Simulation summary

Crystal; System; Functional; Remark; Adsorption energy, defined as E(adsorbate/surface) − E(surface) − E(free adsorbate) [eV]
CF-adsorbed α-quartz SiO2 (0001) surface, 9.7 geminal silanol groups/nm²; 0.70 intact molecules per nm²; RPBE-D3//r2SCAN+rVV10; "the same calculation in r2SCAN+rVV10 missed its lab check; at best metastable, as a reacted form is lower in r2SCAN+rVV10"; -0.16